First-principles data

DFT (r2SCAN) run on Sr2MgO2(SO4) (P2_1) finished: net magnetization = 0.00 Bohr magnetons per atom
r²SCAN+U+rVV10 run on AuCr2SbO4 (P3) finished: net magnetization = 0.00 Bohr magnetons per atom
DFT (r2SCAN) run on AlGe5 (R-3m) finished: net magnetization = 0.00 Bohr magnetons per atom
DFT (r2SCAN) run on Pa2OsAl3 (P6_3/mmc) finished: net magnetization = 0.13 Bohr magnetons per atom
DFT (r2SCAN) run on Ca2TiSe4 (Pbca) finished: net magnetization = 0.00 Bohr magnetons per atom
r²SCAN+rVV10 run on tetraarsenic pentasulfide (P2_1/m) finished: net magnetization = 0.00 Bohr magnetons per atom
DFT (r2SCAN) run on Sc3MgSi (Cmce) (remark: the magnetic order is undecided) finished: net magnetization = 0.00 Bohr magnetons per atom
r²SCAN+U run on Co2O(PO4) (C2/c) finished: net magnetization = 0.00 Bohr magnetons per atom
DFT (r2SCAN) run on Sc3MoN5 (P6_3/mmc) finished: net magnetization = 0.00 Bohr magnetons per atom
DFT (r2SCAN) run on PbMg2O4 (Pmma) finished: net magnetization = 0.00 Bohr magnetons per atom
r²SCAN+rVV10 run on Mg2SnMoSe6 (P1) finished: net magnetization = 0.00 Bohr magnetons per atom
r²SCAN+rVV10 run on Au6AlP3 (P-3) finished: net magnetization = 0.00 Bohr magnetons per atom
r²SCAN+rVV10 run on copper stannate (P2_1/c) finished: net magnetization = 0.00 Bohr magnetons per atom
DFT (r2SCAN) run on La2MgGeO6 (P-1) finished: net magnetization = 0.00 Bohr magnetons per atom
r²SCAN+rVV10 run on Y2NbS5 (P-1) finished: net magnetization = 0.00 Bohr magnetons per atom
r²SCAN+rVV10 run on NbV2Se2 (P-3) finished: net magnetization = 0.00 Bohr magnetons per atom